{"compound": "YbLu2Te4 (ytterbium lutetium telluride)", "space_group": "C2/m", "method": "r2SCAN+rVV10", "formation energy [eV/atom]": -1.62}
{"compound": "ErBr3 (erbium bromide)", "space_group": "R-3", "method": "vdW-DF3-opt2", "formation energy [eV/atom]": -1.89, "experiment": "formation enthalpy -836 kJ/mol"}